Simulation summary

According to GW (G0W0 from PBE), CaAl2HfO6 (R32) has a calculated electronic band gap of 5.69 eV.
At the DFT-PBE level, Zn2PbGeO6 (R3) (at the lattice parameters of Zn2SnGeO6) shows a calculated electronic band gap of 0.57 eV.